Calculated properties

V<sub>2</sub>WSi<sub>6</sub>(001) slab in C222, orthorhombic, d<sub>slab</sub> = 12.7 Å | DFT-r2SCAN | calculated energy gap: 0.00 eV
β-MoGe<sub>2</sub>(100) slab, d<sub>slab</sub> = 9.9 Å | r2SCAN+SOC | calculated energy gap: 0.00 eV; vs measured: bulk MoGe2 (phase not stated): band gap 0 eV (metallic, no gap)
Y<sub>4</sub>Ru<sub>4</sub>Ga in C2/m, monoclinic | DFT-HSE06 | calculated energy gap: 0.00 eV
Mn<sub>2</sub>Fe<sub>3</sub>Ni<sub>2</sub> in C2/m, monoclinic | PBEsol+DMFT (remark: not the ground state) | calculated energy gap: 0.00 eV
Zn<sub>2</sub>SSe in Pmc2<sub>1</sub>, orthorhombic | HSE06@PBE | calculated energy gap: 2.83 eV
Mg<sub>2</sub>NiO<sub>3</sub> in P-3m1, trigonal | HISS | calculated energy gap: 6.26 eV
Hf<sub>3</sub>S<sub>2</sub>SeTe<sub>3</sub> in Cm, monoclinic | r2SCAN+D3(BJ) | calculated energy gap: 0.00 eV
HfCo<sub>6</sub>Ga<sub>5</sub>(010) slab in Cmmm, orthorhombic, d<sub>slab</sub> = 18.3 Å | HISS | calculated energy gap: 0.00 eV
VIr5 in Cmmm, (100) surface, 3.8 Å film | DFT-HSE06 | calculated energy gap: 0.00 eV
KScTe2 in Cmcm | DFT-HSE06 | calculated energy gap: 1.62 eV
ScBiSb<sub>2</sub>Se<sub>6</sub> in Cm, monoclinic, atomically thin sheet, 1 layer thick | DFT (LDA) | calculated energy gap: 0.79 eV
FeMoO4Cl in #129 | HSE03 (remark: not the ground state; doubtful: the k-points may have missed a band edge, or a crossing of bands) | calculated energy gap: 2.71 eV